Formula & Symmetry & System & Method & Formation energy [eV] \\
\hline
Nb$_{2}$W$_{3}$ & Fmmm, orthorhombic & neutral W monovacancy (VW) (14-fold site), 35-site supercell, μ_Nb at the Nb-rich limit & MACE-MPA-0 (machine-learned potential) & 3.8 \\